DFT results

formula, system, method, remark, interatomic screening function at 1.2 Å separation, interatomic screening function at 1.3 Å separation, interatomic screening function at 1.4 Å separation, interatomic screening function at 1.5 Å separation, interatomic screening function at 1.6 Å separation, interatomic screening function at 1.8 Å separation
Os + Hg system (two neutral atoms in free space), "lowest-energy state found, ratio of the interatomic potential to the unscreened nuclear repulsion", scalar-relativistic r²SCAN, "not checked against measurements; lacks spin-orbit coupling, which matters here", 0.00189, 0.00134, 0.000947, 0.000671, 0.000477, 0.000227